Computed values

Within rev-vdW-DF2, the reaction RuCl4* → RuCl3* + Cl* on Ru/Si-terminated CsCl-type RuSi(110) precovered with 14.4 Si per nm² (0.97 nm² cell) (remark: this method missed its lab check on clean surfaces' barriers; the surface itself rearranges; the layer rearranges into a higher form than its reference, and a lower one may exist; an adsorbed state may be short-lived; no saddle was found on the path; further bonds break past the saddle) is found to have a height of the proposed path's energy maximum above the individually adsorbed products of 4.68 eV. Within r²SCAN+rVV10//rev-vdW-DF2, the SiH3CH3* → SiH2CH3* + H* step on Si-terminated t-MoSi2(112) at a CH3 precoverage of 6.5 nm⁻² (surface cell area 1.24 nm²) (remark: the same calculation in rev-vdW-DF2 missed its lab check on clean surfaces' barriers; the surface itself rearranges; an adsorbed state may be short-lived; the layer has a lower arrangement that the search missed; the barrier may be far too high, as the path may not begin at the reactant's lowest pose; counts from the reactant's rearranged layer; the top may be too high, as its layer is in a higher form than the reactant's; may include a further rebuilding of the surface; the barrier may be far too high, as the top wasn't joined to the reactant; no saddle, as the path falls straight to the products) is found to have a height of the proposed path's energy maximum above the individually adsorbed products of 1.26 eV. Within RPBE//rev-vdW-DF2, the reaction Al(CH3)3* → Al(CH3)2* + CH3* on Al-terminated Al3Ta(110) precovered with 17.9 Ta per nm² (1.4 nm² cell) (remark: no saddle, as the path falls straight to the products) is found to have a height of the proposed path's energy maximum above the individually adsorbed products of 1.13 eV and a barrier along the proposed path, relative to the gas-phase reactant of -1.54 eV.